DFT results

- tetragonal Cu$_2$GaVSe$_4$ in I-4, no. 82, same cell size and shape as Cu$_2$GaAlSe$_4$: HSEsol calculated energy gap 1.68 eV